transition-state theory on HSE06-D3(BJ)//r2SCAN+rVV10 predicts that the reaction PH2* + H* → PH* + H2(g) (elimination from an adsorbed fragment; the group's H leaves with the other site's H) at two bonded surface atoms (Ge-PH2 and Ge-H) on otherwise H-covered Ge(110) (1.36 nm² cell) (remark: not checked against measurements) has a log10 of k in 1/s for the activated step at a temperature of 300 °C of -4.3, a log10 of k in 1/s for the activated step at a temperature of 400 °C of -1.6 and a log10 of k in 1/s for the activated step at a temperature of 500 °C of 0.5. rev-vdW-DF2 predicts that Ge_Ni in NiSi(010) (Ni/Si-terminated, site depth 0.1 Å) (axes b < a < c, Ge relaxes off the site) has a height of Ge relative to the top atomic plane of the clean surface of 0.73 angstrom, a shift of Ge from its lattice site of 1.08 angstrom, a d_min(Ge–Ni) of 2.43 angstrom, a d_min(Ge–Si) of 2.63 angstrom, a Bader effective charge of Ge of 0.10 e and a largest shift in a host atom's position of 1.00 angstrom. r2SCAN predicts that the V_Zr–F complex in ZrSi2 (Cmcm) (F next to 1 Si, host Si displaced off the lattice sites, including the vacancy's formation, F taken from F2 gas, removed Zr referred to the pure element) (remark: not checked against measurements) has a solution energy E_sol excluding zero-point energy of 1.49 eV and a heat of solution with zero-point correction of 1.52 eV. PBEsol on r2SCAN geometries gives La on Zr's site (2.5 Å into the orthorhombic Hf0.5Zr0.5O2 from the electrode's outer plane that the polarization points towards; nearest its centre are La at 0.0 Å, O at 2.3 Å and O at 2.4 Å) in a stack of TiN(111)/orthorhombic Hf0.5Zr0.5O2/TiN(111) stack (remark: atoms' shifts narrowly missed their lab check; one small model of the interface; the stack's own moments are left out) a defect-induced O 1s BE shift in the initial-state approximation (one atom, 3.0 Å from the defect center) of 0.10 eV, a defect-induced Ti 2p BE shift in the initial-state approximation (one atom, 3.3 Å from the defect center) of -0.08 eV, a defect-induced Hf 4f XPS binding energy shift in the initial-state approximation for the one atom of the lower-valued of 2 types located 3.5 Å from the center of the defect of -0.12 eV, a change in Hf 4f binding energy on introducing the defect (initial-state model, single atom, higher in value of 2 kinds of site 3.5 Å from the defect centre) of -0.05 eV, a defect-induced Hf 4f XPS binding energy shift in the initial-state approximation for the one atom of the lower-valued of 2 types located 3.6 Å from the center of the defect of -0.16 eV and a change in Hf 4f binding energy on introducing the defect (initial-state model, single atom, higher in value of 2 kinds of site 3.6 Å from the defect centre) of -0.06 eV. LAK on r2SCAN geometries gives an O atom (bonded to 2 In and 1 Zn; 2.90 Å from the defect) at an O vacancy holding one H (charge -1; as H on metal; the missing O was bonded to 3 In; nearest metals In at 1.7 Å, In at 1.8 Å, In at 2.2 Å, Zn at 3.1 Å and In at 3.2 Å) in amorphous InGaZnO4 (a-InGaZnO4) (remark: such values missed their lab check; a learned potential made the glass; it may ionize in a larger cell; metals trap two of the electrons, and in HSE06 such forms are almost never as stable as charge +1) a NQCC C_Q for ¹⁷O of 3.30 MHz. r2SCAN molecular dynamics gives the recoil ejection of NH3 from the surface of AlN(0001) fully capped at the top Al atoms by NH2 (three in four) and NH3 (one in four) (kick along the outward normal to the group NH3 as a whole, which has 1 N-Al bond to the surface and whose N lies 0.61 Å below the highest atom, 1.00 nm² cell at 0 K, one trajectory after a recoil of 2.618 eV) (remark: may be off, as the trajectory didn't conserve energy well) a restoring force on NH3 at 154.3 fs of 0.11 eV/Å. PBEsol on HSE06 geometries predicts that Te_O in monoclinic ZrO2 (P2_1/c) (charge -1, spin 1/2, on the O site with 3 Zr at a mean 2.09 Å, about C1 symmetry) has a sum of O atomic spin populations of 0.29 electrons, a sum of Te atomic spin populations of 0.01 electrons and a sum of Zr atomic spin populations of 0.70 electrons. TASK on r2SCAN geometries predicts that SiGe (F-43m) with Be on 3.12% of the Si sites (7.3×10²⁰ cm⁻³) (ordered alloy, periodic array of neutral dopants, at the undoped r2SCAN lattice, no spin-orbit coupling) (remark: not checked against measurements) has a conduction band energy at the L point with respect to the CBM in the pristine host of 0.541 eV and a change from undoped to doped in the band-edge-referenced energy of the L conduction valley of 0.012 eV. r2SCAN gives a free-standing 0.58 nm diameter [100] nanowire of HfSi2 (Cmcm) (6 atoms per repeat, as Hf2Si4) (remark: not checked against measurements; magnetic here, unlike the bulk, perhaps spuriously) an energy per atom relative to the bulk crystal at 0 K of 1.557 eV/atom and an energy relative to bulk, normalised to the nominal surface area (T = 0 K) of 2.24 J/m2. rev-vdW-DF2 gives a single V adatom on a clean TiN(111) slab terminated by Ti a d_min(adatom–Ti) at the saddle point of the lowest-energy hopping path of 2.54 angstrom, a height above the topmost atom of the clean surface at the saddle point of the lowest-barrier hop of 1.99 angstrom, a Bader charge at the saddle point of the lowest-barrier hop of -0.29 e and a size of the adatom's Hirshfeld spin moment at the activated state of the easiest hop of 2.78 Bohr magnetons. r2SCAN on HSE06 geometries gives Al_Mg-N_O in B1 MgO (charge +1, spin 1/2, about C2v symmetry, nucleus: Mg with 5 O at 2.10 to 2.11 Å and 1 N at 2.24 Å, 2.24 Å from the atom with the most spin) a magnesium-25 quadrupole coupling constant eQV_zz/h of 0.67 MHz and a spin density integrated over the atom's Voronoi cell of -0.004 electrons. G0W0@ωB97X-D3(BJ)//ωB97X-D3(BJ) gives gaseous MoPhF5 (name: pentafluoro(phenyl)molybdenum) (remark: not checked against measurements) an ionization energy of occupied level 19, counted from the highest, degenerate levels grouped of 20.2 eV, an ionization energy of occupied level 20, counted from the highest, degenerate levels grouped of 24.2 eV, an ionization energy of occupied level 21, counted from the highest, degenerate levels grouped of 27.0 eV, an ionization energy of occupied level 22, counted from the highest, degenerate levels grouped of 35.9 eV and an ionization energy of occupied level 23, counted from the highest, degenerate levels grouped of 36.6 eV. PBEsol ΔSCF on r2SCAN+rVV10 geometries predicts that an N atom (in H3N2; bonded to H and N, and to 2 In of the surface) of the adsorbed product of the step OH* + N2H4 → NHNH2* + H2O on hydroxylated cubic bixbyite In2O3(111) (3.4 bridging OH/nm²) (coverage 0.56 per nm²) (remark: not checked against measurements; the product may have lower forms) has a ΔBE(N 1s) vs. N bonded to 2 H and N in N2H4(g) of -2.60 eV. r2SCAN+rVV10 predicts that a metal-ferroelectric-metal stack of (001)-oriented P4mm PbTiO3 and Ir(001) electrodes at zero bias (16 cation planes thick, ending in TiO2 below and PbO above, fcc Ir strained to fit the film, abrupt single-domain model, polarized toward the top interface, planes counted from the interface that the polarization points away from) (remark: not checked against measurements) has a Fermi-level density of states of cation layer 13 of 0.00092 per eV per cation, a Fermi-level density of states of cation layer 14 of 0.0022 per eV per cation, a Fermi-level density of states of cation layer 15 of 0.018 per eV per cation and a Fermi-level density of states of cation layer 16 of 0.097 per eV per cation. r2SCAN gives a Ga atom (with a share of the trapped electrons; neighbours O at 1.84, 1.91 and 2.28 Å; nearest metal Zn at 2.36 Å; 3.2 Å from the defect) at interstitial H (charge -1; as a hydroxyl; nearest metals Ga at 2.4 Å, Zn at 2.5 Å, Zn at 2.6 Å, Zn at 2.6 Å and Ga at 2.7 Å) in amorphous oxide of Ga and Zn in the atomic ratio 2:1 (remark: a learned potential made the glass; metals trap two of the electrons; includes a lasting rearrangement of the glass) a defect-induced increase in the s-electron population of the atom's sphere of 0.19. r2SCAN+rVV10 + harmonic transition-state theory on rescaled r2SCAN geometries and vibrations predicts that diffusion of interstitial C in Ag (Fm-3m) (remark: the same calculation in r2SCAN missed its lab check on diffusivities) has a log₁₀ D (D in m²/s) at 100 °C of -17.2, a log₁₀ D (D in m²/s) at 400 °C of -11.9, a log₁₀ D (D in m²/s) at 800 °C of -9.4, a diffusion activation energy Q (from the slope of the Arrhenius plot at 400 °C) of 0.88 eV and a log10 of the diffusion pre-exponential factor D_0 (m²/s) at 400 °C of -5.3.